DFT results

According to r²SCAN, VPdO4 (I41md, no. 109) has a vibrational contribution to the free energy at 50 K of 73 meV atom⁻¹, a vibrational contribution to the free energy at 100 K of 72 meV atom⁻¹, a vibrational contribution to the free energy at 200 K of 65 meV atom⁻¹, a vibrational contribution to the free energy at 298 K of 51 meV atom⁻¹, a vibrational contribution to the free energy at 600 K of -25 meV atom⁻¹ and a vibrational contribution to the free energy at 1000 K of -181 meV atom⁻¹.